Experimentally, LiCl (Fm-3m) has a band gap of 9.5 eV (NaCl structure, approximate value). We ran DFT-HSE06 on rock-salt LiCl in Fm-3m and found that its calculated minimum direct energy gap is 7.947 eV.